First-principles data

Task: estimate the rev-vdW-DF2//r2SCAN+rVV10 result for the reaction H(surface) + 1/2 Br2(g) → Br(surface) + 1/2 H2(g) on Si₀.₅Ge₀.₅(100)-(2×1), with one H on each dimer atom, after replacing 4.9 H per nm² by Br (in-plane supercell area: 1.23 nm2) (remark: r2SCAN+rVV10 missed its lab check on metals; one random arrangement of the alloy).
Answer: mean reaction energy (from zero up to this coverage) -1.32 eV

Q: What does rev-vdW-DF2//r2SCAN+rVV10 give for the reaction OH(surface) + 1/2 Cl2(g) → Cl(surface) + 1/2 O2(g) + 1/2 H2(g) on Si(100)-(2×1) with mixed OH/H termination (one OH and one H on every dimer, all OH on a common side of the row) in which 0.8 OH/nm² have been swapped for Cl (in-plane supercell area: 1.18 nm2) (remark: r2SCAN+rVV10 missed its lab check on metals)?
A: The mean reaction energy (from zero up to this coverage) is 1.35 eV.

Q: What does RPBE//r2SCAN+rVV10 give for the reaction HI(g) → I(surface) + 1/2 H2(g) on clean Al(110) surface after uptake of 8.9 I atoms/nm² (in-plane supercell area: 0.90 nm2) (remark: r2SCAN+rVV10 missed its lab check; a rebuilt layer, which a real surface needn't reach)?
A: The mean reaction energy (from zero up to this coverage) is -0.97 eV.

Task: estimate the RPBE//r2SCAN+rVV10 result for the reaction OH(surface) + 1/2 F2(g) → F(surface) + 1/2 O2(g) + 1/2 H2(g) on hydroxylated monoclinic HfO₂(001), with 7.6 bridging OH per nm², after replacing 0.9 OH per nm² by F (in-plane supercell area: 1.05 nm2) (remark: not checked against measurements).
Answer: mean reaction energy (from zero up to this coverage) -0.91 eV

Task: estimate the RPBE//r2SCAN+rVV10 result for the reaction 1/2 N2(g) → N(surface) on clean NiAl(110) surface after uptake of 1.1 N atoms/nm² (in-plane supercell area: 0.92 nm2) (remark: r2SCAN+rVV10 missed its lab check).
Answer: mean reaction energy (from zero up to this coverage) 0.20 eV

Task: estimate the HSE06//r2SCAN+rVV10 result for the reaction HCl(g) → HCl(surface, split or whole) on rearranged form of amorphous SiO2 with free OH, after adsorbing 2.8 HCl per nm² (1.45 nm² cell) (remark: not checked against measurements; a rebuilt layer, which a real surface needn't reach; its edge-sharing tetrahedra may be unusually reactive; one patch of a glass that a learned potential made).
Answer: mean reaction energy (from zero up to this coverage) -0.87 eV and mean reaction energy (from 1.4 per nm² up to this coverage) -0.58 eV

Q: What does RPBE//r2SCAN+rVV10 give for the reaction O(surface) + F2(g) → 2 F(surface) + 1/2 O2(g) on α-Al₂O₃(0001) (initially bare) after replacement of 0.7 O/nm² with 2 F per O (in-plane supercell area: 1.37 nm2) (remark: not checked against measurements)?
A: The mean reaction energy (from zero up to this coverage) is -5.44 eV.

Q: What does rev-vdW-DF2//r2SCAN+rVV10 give for the reaction 1/2 H2(g) → H(surface) on clean Ru(0001) surface after uptake of 23.8 H atoms/nm² (in-plane supercell area: 0.76 nm2) (remark: r2SCAN+rVV10 missed its lab check)?
A: The mean reaction energy (from zero up to this coverage) is -0.25 eV and the mean reaction energy (from 15.9 per nm² up to this coverage) is 0.35 eV.

Q: What does r2SCAN+rVV10 give for the reaction N(surface) + 3/2 F2(g) → 3 F(surface) + 1/2 N2(g) on (0001) surface of β-Si₃N₄ at initial F and NH coverages of 6.0 and 6.0 nm⁻², respectively, after substitution of 3 F for each of 2.7 N atoms per nm² (in-plane supercell area: 1.50 nm2) (remark: not checked against measurements; a rebuilt layer, which a real surface needn't reach; this coverage is unstable against its neighbours, or a lower structure was missed)?
A: The mean reaction energy (from zero up to this coverage) is -9.83 eV.

Task: estimate the rev-vdW-DF2//r2SCAN+rVV10 result for the reaction 1/2 Cl2(g) → Cl(surface) on initially bare AlN(10-10), after adsorbing 6.5 Cl per nm² (0.93 nm² cell) (remark: not checked against measurements; a rebuilt layer, which a real surface needn't reach).
Answer: mean reaction energy (from zero up to this coverage) -2.15 eV and mean reaction energy (from 4.3 per nm² up to this coverage) -2.71 eV

Q: What does rev-vdW-DF2//r2SCAN+rVV10 give for the reaction 1/2 S2(g) → S(surface) on clean Cu(110) surface after uptake of 8.4 S atoms/nm² (in-plane supercell area: 0.72 nm2) (remark: r2SCAN+rVV10 missed its lab check; a rebuilt layer, which a real surface needn't reach)?
A: The mean reaction energy (from zero up to this coverage) is -2.04 eV and the mean reaction energy (from 5.6 per nm² up to this coverage) is -1.32 eV.

Q: What does r2SCAN+rVV10 give for the reaction S(surface) + 1/2 Cl2(g) → Cl(surface) + 1/2 S2(g) on MoS₂ monolayer with Cl on 1.4 S sites per nm² (in-plane supercell area: 1.40 nm2) (remark: not checked against measurements)?
A: The mean reaction energy (from zero up to this coverage) is 1.54 eV.

Q: What does RPBE//r2SCAN+rVV10 give for the reaction OH(surface) + 1/2 Cl2(g) → Cl(surface) + 1/2 O2(g) + 1/2 H2(g) on rearranged form of amorphous InGaZnO4 with OH, after replacing 3.4 OH per nm² by Cl (1.16 nm² cell) (remark: not checked against measurements; a rebuilt layer, which a real surface needn't reach; one patch of a glass that a learned potential made)?
A: The mean reaction energy (from zero up to this coverage) is 0.81 eV.

Task: estimate the r2SCAN+rVV10 result for the reaction OH(surface) + 1/2 F2(g) → F(surface) + 1/2 O2(g) + 1/2 H2(g) on hydroxylated β-Ga2O3(010), with 5.8 terminal OH and 5.8 bridging OH per nm², after replacing 8.7 OH per nm² by F (1.37 nm² cell) (remark: not checked against measurements; a rebuilt layer, which a real surface needn't reach).
Answer: mean reaction energy (from zero up to this coverage) -0.60 eV

Q: What does r2SCAN+rVV10 give for the reaction S(g) → S(surface) on clean Ir(111) surface after uptake of 1.3 S atoms/nm² (in-plane supercell area: 0.76 nm2) (remark: this method missed its lab check)?
A: The mean reaction energy (from zero up to this coverage) is -5.76 eV.

Task: estimate the RPBE//r2SCAN+rVV10 result for the reaction HF(g) → HF(surface, split or whole) on 4H-SiC(0001), with one H on each top Si atom, after adsorbing 6.1 HF per nm² (in-plane supercell area: 0.98 nm2) (remark: r2SCAN+rVV10 missed its lab check on metals; a rebuilt layer, which a real surface needn't reach; on the hexagonally stacked one of this polytype's two terraces).
Answer: mean reaction energy (from zero up to this coverage) -0.62 eV and mean reaction energy (from 4.1 per nm² up to this coverage) -0.50 eV

Q: What does RPBE//r2SCAN+rVV10 give for the reaction O(surface) + 2 HCl(g) → 2 Cl(surface) + H2O(g) on initially bare rutile TiO2(110), after replacing 1.7 O per nm² by 2 Cl each (1.15 nm² cell) (remark: not checked against measurements; a rebuilt layer, which a real surface needn't reach; sensitive to the slab's thickness)?
A: The mean reaction energy (from zero up to this coverage) is -0.49 eV and the mean reaction energy (from 0.9 per nm² up to this coverage) is -0.40 eV.